| compound | space group | system | method | ²⁷Al quadrupolar coupling constant [MHz] | Voronoi spin population of the atom [electrons] |
|---|---|---|---|---|---|
| w-AlN | - | O-for-N substitution next to a Mg-for-Al substitution, charge +1, spin 1/2, about Cs symmetry, nucleus: Al with 4 N at 1.89 Å, 2.89 Å from the atom with the most spin | DD-PBE0 on HSE06 geometries | 0.95 | -0.005 |
| alpha-Al2O3 | R-3c, #167 | Y-for-Al substitution next to a C-for-O substitution, charge 0, spin 1, about C1 symmetry, nucleus: Al with 5 O at 1.84 to 2.02 Å and 1 C at 2.10 Å, 2.1 Å from the atom with the most spin | DD-PBE0 on HSE06 geometries | -3.96 | 0.058 |